First-principles data

When a nanosheet of ZrTeS4 (C2/m) (1 layer) is calculated with MS-B86bl, the EA is 4.51 eV. When Mg substituting for Ti in LiNbO3-type zinc metatitanate (R3c) (25% Mg) is calculated with DFT-r2SCAN, the calculated largest energy gap near the Fermi level is 2.906 eV and the calculated energy gap between occupied and unoccupied states is 0.136 eV. When undoped ZnTiO3 (R-3) is measured, the band gap is 3.1 eV. When a Ru3Ta(0001) slab (P6_3/mmc) (4.3 Å film) is calculated with r2SCAN+D3(BJ)-ATM, the work function φ is 4.59 eV. We ran MS-B86bl on Al3NiCoRh (P3m1) (remark: doubtful: it includes the strain energy of another functional's geometry) and found that its formation energy is -0.81 eV per atom. When Bi substituting for Ag in φ-AgIn2 (I4/mcm) (1 in 8) is calculated with BEEF-vdW, the energy of substitution is 0.57 eV. When a neutral I vacancy (site 2 of 4) in a sheet of ZrTiI4 (36-atom cell) is calculated with HISS, the calculated energy gap between occupied and unoccupied states is 1.108 eV, the net spin magnetic moment per cell is 1 μ_B and the maximum spin magnetic moment on a single atom is 1.669 μ_B. When a Pd2Ca2Ge(010) slab (C2/c) (11.2 Å film) is calculated with DFT-r2SCAN, the calculated band gap Eg is 0.00 eV. When an Al substitutional (14-fold site) in ω-titanium (1 in 36) is calculated with DFT-HSE06, the density of states within about 0.4 eV of the Fermi energy is 0.588 states/eV per atom.